First-principles data

Crystal & Space group & Case & Functional & Remark & Result \\
\hline
Zn3BeTe4 & P-43m & Zn vacancy & HSE & further charges may be stable & trap level E$_t$ − E$_v$ (-/0) 0.21 eV; trap depth E$_c$ − E$_t$ (-/0) 2.57 eV \\
tetragonal Bi$_2$OS$_2$ (001)/tetragonal BaSrTi$_2$O$_6$ (110) [perovskite (100)] stack & - & - & r²SCAN+rVV10 with HSE06 band edges & - & VBM of Bi$_2$OS$_2$ relative to BaSrTi$_2$O$_6$ 1.88 eV; CBM of Bi$_2$OS$_2$ relative to BaSrTi$_2$O$_6$ -0.76 eV \\
BaHgSnS$_4$ & Ama2 & - & r²SCAN+rVV10 & - & absolute value of the nuclear quadrupole coupling constant of mercury 276 MHz; highest-frequency Hg NQR line 151 MHz \\
IGZO & Cmcm & aluminum-for-zinc substitution, growth conditions giving the lowest defect formation energy & r²SCAN with HSE06 band edges & further charges may be stable & formation energy for E$_F$ in the middle of the band gap -0.69 eV \\
La$_2$MnFeO$_6$ & P$\bar{1}$ & - & r²SCAN & - & Curie point T$_c$ 261 K; T$_{MF}$ 395 K; Θ$_{CW}$ 375 K; magnon band width 126 meV; magnon stiffness constant D 101 meV Å²; exchange stiffness coefficient 2.4 pJ/m \\
zircon-type lutetium vanadate & - & missing oxygen atom, growth conditions giving the lowest defect formation energy & r²SCAN with HSE06 band edges & further charges may be stable & formation energy for E$_F$ in the middle of the band gap 0.09 eV \\
rhombohedral lanthanum aluminum oxide & R$\bar{3}$c & fluorine–nitrogen complex ($\mathrm{F_{O}}$–$\mathrm{N_{O}}$) & HSE & - & E$_b$ (Fermi energy at the valence band edge, energy cost of separating the pair) -0.21 eV; E$_b$ (Fermi energy at mid-gap, energy cost of separating the pair) 0.20 eV; E$_b$ (Fermi energy at the conduction band edge, energy cost of separating the pair) 0.20 eV \\
VMnNi$_6$ & P4/mmm & - & r²SCAN+SOC & - & magnetic anisotropy constant K 0.18 MJ/m³; MCA energy 0.051 meV per magnetic atom; magnetic anisotropy field H$_K$ 0.67 T; hardness parameter κ 0.70; BH_max limit 95 kJ/m³ \\